1. SrCuMn₂F₈ (#65): r2SCAN (remark: doubtful) ρ 4.066 g/cm³, avg. NN distance rNN 2.079 Å, length of lattice vector a 6.895 Å, lattice parameter b 7.307 Å, c-axis length 6.696 Å, ⟨d⟩ from the Mn site to its 6 NNs 2.111 Å
2. HfGeSi₂O₈ (#143): r2SCAN ρ 3.238 g/cm³, avg. NN distance rNN 1.650 Å, length of lattice vector a 5.280 Å, c-axis length 9.247 Å, ⟨d⟩ from the Hf site to its 4 NNs 1.927 Å
3. CdYPd₅AsP (#99): r2SCAN ρ 9.268 g/cm³, avg. NN distance rNN 2.567 Å, length of lattice vector a 4.177 Å, c-axis length 8.619 Å, ⟨d⟩ from the Cd site to its 12 NNs 2.892 Å
4. LiBi (#166): r2SCAN ρ 7.476 g/cm³, avg. NN distance rNN 3.056 Å, length of lattice vector a 3.460 Å, c-axis length 13.88 Å, closest interatomic contact involving bismuth 3.056 Å; vs measured: LiBi (tetragonal, P4/mmm): density 7.43 g/cm³ (X-ray)